Simulation summary

monoclinic indium gallium zinc oxide (InGaZnO<sub>4</sub>) (P2/m, no. 10), Ga<sub>Zn</sub>–V<sub>In</sub> complex, with its cations ordered, on the In site with 6 O neighbours at a mean 2.19 Å, net spin 1 μB at charge -1 and 0 μB at charge -2 by DFT-r2SCAN (remark: from an extrapolated curve; such barriers missed their lab check, and real ones can be far lower) => Marcus-theory energy barrier to electron capture, initial charge -1 0.36 eV, hole capture barrier E<sub>b</sub> (classical, CCD, initial charge state q = -2) 0.00 eV, Marcus activation energy for hole capture by the defect in charge state -2 0.00 eV
diamond cubic Si (Fd-3m), Au on Si's site next to Ge on Si's site, net spin 2 μB at charge +1 and 3 μB at charge 0 by DD-r²SCAN (remark: the spin is unsure; the carrier changes its orbital on the way; such barriers missed their lab check, and real ones can be far lower) => Marcus-theory energy barrier to electron capture, initial charge +1 2.12 eV, Marcus activation energy for hole capture by the defect in charge state 0 0.05 eV
beta-gallium sesquioxide, Hf<sub>Ga</sub>–V<sub>Ga</sub> complex, on the Ga site with 4 O neighbours at a mean 1.84 Å and the Ga site with 4 O neighbours at a mean 1.84 Å, net spin 1 μB at charge -1 and 0 μB at charge -2, in a metastable form at charge -2 by DD-r²SCAN (remark: it has rearranged away from the named sites; one charge is never the lowest (negative U); the host also self-traps holes; such barriers missed their lab check, and real ones can be far lower) => Marcus activation energy for hole capture by the defect in charge state -2 0.50 eV
wurtzite GaN (P63mc), P on N's site next to interstitial Ga, net spin 0 μB at charge +3 and 1 μB at charge +2, in a metastable form at charge +2 by DD-r²SCAN (remark: one charge is never the lowest (negative U); such barriers missed their lab check, and real ones can be far lower) => Marcus-theory energy barrier to electron capture, initial charge +3 0.12 eV, hole capture barrier E<sub>b</sub> (classical, CCD, initial charge state q = +2) 1.05 eV, Marcus activation energy for hole capture by the defect in charge state +2 1.07 eV